Formula & System & Method & Remark & Orders of magnitude by which uptake on Mo(110) is faster than on SiO2 at 150 °C & Orders of magnitude by which uptake on Mo(110) is faster than on SiO2 at 250 °C & Orders of magnitude by which uptake on Mo(110) is faster than on SiO2 at 350 °C \\
\hline
clean Mo(110) surface versus an a-SiO2 surface with 4.1 OH groups per nm² & initial uptake of Mo(CO)6 after the inhibitor 1-hexyne (100 Pa; a full layer wherever it stays), under 10 Pa of precursor & transition-state theory on optB88-vdW//r²SCAN+rVV10 (no better than guessing on published processes) & r2SCAN+rVV10 missed its lab check on sticking probabilities; first steps on ideal surfaces, not a film's selectivity; one patch of a glass that a learned potential made; the slab has a lower form; this approach missed its lab check on selectivity; uptake on Mo(110) may be too low & -61.4 & -50.3 & -42.7 \\